DFT results

r²SCAN+rVV10 predicts that rocksalt-structured GaN with substitutional Yb at a cation fraction of 8.33% (stress-free, one quasi-random Ga44Yb4N48 cell) has an effective coordination number of gallium of 5.9, a mean Ga bond length of 2.116 Å, an effective coordination number of ytterbium of 6.0, a mean Yb bond length of 2.265 Å, an effective coordination number of nitrogen of 5.8 and a mean N bond length of 2.125 Å.

r²SCAN+rVV10 gives Sc-substituted wurtzite GaN (4.17% cation-site substitution) (stress-free, one quasi-random Ga46Sc2N48 cell) an effective coordination number of gallium of 4.0, a mean Ga bond length of 1.946 Å, an effective coordination number of scandium of 4.0, a mean Sc bond length of 2.059 Å, an effective coordination number of nitrogen of 4.0 and a mean N bond length of 1.949 Å.

r²SCAN+rVV10 predicts that wurtzite GaN with Sc on 41.7% of the cation sites ((0001) film at -3% biaxial strain, one quasi-random Ga28Sc20N48 cell) has an effective coordination number of gallium of 4.0, a mean Ga bond length of 1.944 Å, an effective coordination number of scandium of 4.0, a mean Sc bond length of 2.056 Å, an effective coordination number of nitrogen of 3.9 and a mean N bond length of 1.983 Å.

r²SCAN+rVV10 predicts that rock salt GaN with Si on 18.8% of the cation sites and compensating vacancies on 6.25% of the cation sites (stress-free, one quasi-random Ga36Si9N48 cell) has an effective coordination number of gallium of 5.5, a mean Ga bond length of 2.070 Å, an effective coordination number of silicon of 5.4, a mean Si bond length of 1.906 Å, an effective coordination number of nitrogen of 5.0 and a mean N bond length of 2.026 Å.

r²SCAN+rVV10 gives planar-constrained hexagonal h-GaN with 8.33% of the cations replaced by Lu (clamped to the wurtzite phase's (0001) plane at -1% biaxial strain, one quasi-random Ga44Lu4N48 cell) an effective coordination number of gallium of 3.1, a mean Ga bond length of 1.835 Å, an effective coordination number of lutetium of 4.3, a mean Lu bond length of 2.128 Å, an effective coordination number of nitrogen of 3.0 and a mean N bond length of 1.841 Å.

r²SCAN+rVV10 predicts that Ca/Zr co-doped rocksalt GaN with 25% Ca and 25% Zr on the cation sites (stress-free, one quasi-random Ga24Ca12Zr12N48 cell) has an effective coordination number of gallium of 4.2, a mean Ga bond length of 2.040 Å, an effective coordination number of zirconium of 5.6, a mean Zr bond length of 2.212 Å, an effective coordination number of calcium of 5.7 and a mean Ca bond length of 2.429 Å.

r²SCAN+rVV10 gives tetragonal (P42/nmc) ZrO2 with Ga on 6.25% of the cation sites, Sc on 6.25% of the cation sites and compensating vacancies on 3.12% of the O sites (stress-free, one quasi-random Zr28Ga2Sc2O62 cell) an effective coordination number of gallium of 4.0, a mean Ga bond length of 1.894 Å, an effective coordination number of zirconium of 6.8, a mean Zr bond length of 2.155 Å, an effective coordination number of scandium of 6.6 and a mean Sc bond length of 2.164 Å.

r²SCAN+rVV10 gives Ga/Mo co-substituted anatase TiO2 with 2 Ga and 1 Mo on the Ti sublattice per 8 f.u. (lowest arrangement found, stress-free, space group Cm) (remark: not checked against measurements) a Ga effective coordination number of 5.9, a largest deviation of Ga from its ideal lattice site of 0.05 Å, a mean molybdenum–ligand distance of 1.901 Å, a minimum bond length around Mo of 1.865 Å, a Mo effective coordination number of 5.9 and a largest deviation of Mo from its ideal lattice site of 0.02 Å.